Calculated properties

1. HfNiAl (space group P-62m): DFT-r2SCAN net magnetic moment 0.00 μB/atom
2. TaRe2Al (space group Fm-3m, no. 225): DFT-r2SCAN net magnetic moment 0.00 μB/atom
3. YRe4P2 (space group P42/mnm, no. 136): DFT-r2SCAN net magnetic moment 0.00 μB/atom
4. Zn2GaTi2N5 (space group Cc, no. 9): DFT-r2SCAN net magnetic moment 0.00 μB/atom
5. TiNi5Al2 (space group Cmmm, no. 65): DFT-r2SCAN net magnetic moment 0.00 μB/atom
6. ScZr2Bi (space group P4/mmm, no. 123): r²SCAN+rVV10 net magnetic moment 0.00 μB/atom
7. Hf6CoSb2 (space group P-62m, no. 189): DFT-r2SCAN net magnetic moment 0.00 μB/atom
8. Ta8CoSi3 (space group P422, no. 89): DFT-PBEsol net magnetic moment 0.00 μB/atom
9. MnFe4CoRh2 (space group P4mm, no. 99): DFT-r2SCAN net magnetic moment 2.38 μB/atom
10. LaCuSn (space group P63/mmc, no. 194): r²SCAN+rVV10 net magnetic moment 0.00 μB/atom
11. Zn4SiP4 (space group P-4m2, no. 115): DFT-r2SCAN net magnetic moment 0.00 μB/atom
12. Al2WO6 (space group P42/mnm, no. 136): DFT-r2SCAN net magnetic moment 0.00 μB/atom